When a (100) thin film of WTa (about 10 Å thick) is calculated with DFT (LDA), the calculated band gap is 0.00 eV.